Simulation summary

With r²SCAN, we obtain for Cu5Pd7Y (Imm2) a G of 54 GPa and a Young's modulus of 146 GPa.